crystal & case & method & remark & thermochemical threshold energy at 0 K [eV] \\
\hline
gas-phase dissociative ionization e⁻ + SiCl(OMe) → SiCl + OCH3⁺ (rearranged) + 2 e⁻ & - & ωB97M-V//ωB97X-D3(BJ) & not checked against measurements & 12.00 \\
gas-phase dissociative ionization e⁻ + SiCl2(NEtMe) → SiCl(NEtMe)⁺ + Cl + 2 e⁻ & - & ωB97M-V//ωB97X-D3(BJ) & not checked against measurements & 11.06 \\
dissociative electron capture by gaseous BiH2 to give BiH⁻ and atomic hydrogen & - & CCSD(T)//ωB97X-D3(BJ) & not checked against measurements & 0.87 \\
gas-phase dissociative ionization e⁻ + Hf(NMe2)3(OMe) → Hf(NMe2)2(OMe) + NMe2⁺ + 2 e⁻ & - & r2SCAN-D4//ωB97X-D3(BJ) & not checked against measurements; a ground state's spin is unsure; the ion is taken intact, though it has a lower isomer & 12.42 \\
the gas-phase ion-pair formation e⁻ + SiHFClBr → SiHFBr⁺ + Cl⁻ + e⁻ & - & PBE0-D3(BJ)//ωB97X-D3(BJ) & not checked against measurements & 9.21 \\
gas-phase dissociative electron attachment e⁻ + Nb(NtBu)(NEt2)3 → Nb(NtBu)(NEt2)2 + NEt2⁻ & - & ωB97M-V//ωB97X-D3(BJ) & not checked against measurements & 2.89 \\
process C6F12O(g) + e⁻ → CF3CFC(O)CF(CF3)2⁺(g, rearranged) + F(g) + 2e⁻ & parent molecule: perfluoro(2-methyl-3-pentanone) & B2GP-PLYP-D3(BJ)//ωB97X-D3(BJ) & this method's mean absolute error is over its lab check's limit & 13.91 \\
ionizing collision of an electron with a free CF2ClCF2Cl molecule producing CF2ClCF2 + Cl⁺ + 2e & parent molecule: 1,2-dichlorotetrafluoroethane & PBE0-D3(BJ)//ωB97X-D3(BJ) & - & 16.43 \\
the gas-phase dissociative ionization e⁻ + AuCl(CNMe) → Au(CNMe) + Cl⁺ + 2 e⁻ & CNMe: methyl isocyanide & PBE0-D3(BJ)//ωB97X-D3(BJ) & not checked against measurements & 17.77 \\
dissociative electron capture by gaseous WO2Br to give WO2⁻ and atomic bromine & - & B2GP-PLYP-D3(BJ)//ωB97X-D3(BJ) & not checked against measurements; includes a large, rough spin-orbit shift; spin-contaminated & 2.34 \\
the gas-phase ion-pair formation e⁻ + SbH2(NH2) → SbH(NH2)⁺ + H⁻ + e⁻ & - & PBE0-D3(BJ)//ωB97X-D3(BJ) & not checked against measurements & 9.30 \\
the gas-phase dissociative electron attachment e⁻ + SnBr2I → SnBr2 + I⁻ & - & ωB97M-V//ωB97X-D3(BJ) & not checked against measurements & -2.13 \\
ionizing collision of an electron with a free SnCl2(NH2)2 molecule producing SnCl(NH2)2 + Cl⁺ + 2e & - & ωB97M-V//ωB97X-D3(BJ) & not checked against measurements & 16.79 \\
gas-phase dissociative electron attachment e⁻ + SbH2(tBu) → SbH(tBu) + H⁻ & - & B2GP-PLYP-D3(BJ)//ωB97X-D3(BJ) & not checked against measurements & 2.22 \\
the gas-phase dissociative electron attachment e⁻ + SnCl4(NHMe2) → SnCl3(NHMe2) + Cl⁻ & - & PBE0-D3(BJ)//ωB97X-D3(BJ) & not checked against measurements & -0.23 \\
dipolar dissociation (DD) channel e⁻ + TiCl(NH2)3 → [NH2]⁻ + [TiCl(NH2)2]⁺ + e⁻ (gas phase) & - & r2SCAN-D4//ωB97X-D3(BJ) & not checked against measurements & 10.08 \\
gas-phase dissociative electron attachment e⁻ + Co(OMe) → Co + OCH3⁻ & - & CCSD(T)//ωB97X-D3(BJ) & not checked against measurements; a ground state's spin is unsure & 1.68 \\
gas-phase ion-pair dissociation e⁻ + TaI4 → TaI3⁺ + I⁻ + e⁻ & - & ωB97M-V//ωB97X-D3(BJ) & not checked against measurements & 7.20 \\
the gas-phase dissociative electron attachment e⁻ + HfBr2 → HfBr⁻ + Br & - & B2GP-PLYP-D3(BJ)//ωB97X-D3(BJ) & not checked against measurements & 4.06 \\
gas-phase dissociative ionization e⁻ + AlCl2(OSiMe3) → AlCl(OSiMe3)⁺ (rearranged) + Cl + 2 e⁻ & - & r2SCAN-D4//ωB97X-D3(BJ) & not checked against measurements & 11.72 \\
gas-phase dissociative electron attachment e⁻ + Cu(OMe)2 → Cu(OMe) + OCH3⁻ & - & CCSD(T)//ωB97X-D3(BJ) & not checked against measurements & 1.02 \\
the gas-phase dissociative ionization e⁻ + CH2(SiMe3)2 → CH2SiMe3⁺ (rearranged) + SiMe3 + 2 e⁻ & parent molecule: bis(trimethylsilyl)methane & B2GP-PLYP-D3(BJ)//ωB97X-D3(BJ) & not checked against measurements & 10.35 \\
gas-phase DI channel e⁻ + TaHCl → 2e⁻ + TaCl⁺ + H & - & B2GP-PLYP-D3(BJ)//ωB97X-D3(BJ) & not checked against measurements; a ground state's spin is unsure & 10.25 \\
gas-phase ion-pair dissociation e⁻ + AlF3(C2H4) → AlF2(C2H4)⁺ + F⁻ + e⁻ & - & ωB97M-V//ωB97X-D3(BJ) & not checked against measurements & 10.26 \\
ionizing collision of an electron with a free CClI3 molecule producing CI3 + Cl⁺ + 2e & - & ωB97M-V//ωB97X-D3(BJ) & - & 15.83 \\
gas-phase dissociative electron attachment e⁻ + WOCl4(SMe2) → WOCl3(SMe2) + Cl⁻ & - & r2SCAN-D4//ωB97X-D3(BJ) & not checked against measurements & -0.97 \\
gas-phase DI channel e⁻ + SnCl4 → 2e⁻ + SnCl3⁺ + Cl & - & B2GP-PLYP-D3(BJ)//ωB97X-D3(BJ) & not checked against measurements & 12.17 \\
gas-phase ion-pair formation e⁻ + Ta(NtBu)(NMe2) → Ta(NtBu)⁺ + NMe2⁻ + e⁻ & - & r2SCAN-D4//ωB97X-D3(BJ) & not checked against measurements; a ground state's spin is unsure & 9.98 \\
gas-phase DEA channel Bi(SiH3)3 + e⁻ → Bi(SiH3)2⁻ + SiH3 & - & PBE0-D3(BJ)//ωB97X-D3(BJ) & not checked against measurements & 0.41 \\
the gas-phase dissociative ionization e⁻ + HfCp(NH2)2 → Hf(NH2)2 + Cp⁺ + 2 e⁻ & - & ωB97M-V//ωB97X-D3(BJ) & not checked against measurements; the spin-orbit correction may lower a closed shell slightly too much & 12.55 \\
the gas-phase dissociative electron attachment e⁻ + Re(OH) → Re + OH⁻ & - & CCSD(T)//ωB97X-D3(BJ) & not checked against measurements; includes a large, rough spin-orbit shift & 1.64 \\
gas-phase ion-pair dissociation e⁻ + ZrCl(NH2)3 → Zr(NH2)3⁺ + Cl⁻ + e⁻ & - & ωB97M-V//ωB97X-D3(BJ) & not checked against measurements & 7.39 \\